Q: What does rev-vdW-DF2 give for the elementary step MoCl5* → MoCl4* + Cl* on Si-covered Mo(110) with 10.7 preadsorbed Si atoms per nm² (1.12 nm² surface supercell) (remark: this method missed its lab check on clean surfaces' barriers; an adsorbed state may be short-lived; it may split as it lands; no saddle, as the path falls straight to the products)?
A: The barrier along the proposed path, relative to the adsorbed reactant is 0.03 eV.

Q: What does DD-RSH-CAM give for an erbium dopant on a tin site in rutile tin dioxide (remark: a lower state may be missing; the carriers may be the host's own; a charge may not be stable; a further charge may be stable; this method missed its lab check)?
A: The highest thermodynamically stable charge state is 1 e.